{"compound": "BaInPdCd", "space_group": "R3m, #160", "method": "LDA", "N(E) within ~0.2 eV of EF [states/eV per atom]": 0.618, "avg. Fermi velocity vF [10⁵ m/s]": 4.416}
{"compound": "Al5N4As", "space_group": "I-4m2", "method": "LDA", "N(E) within ~0.2 eV of EF [states/eV per atom]": 0.116}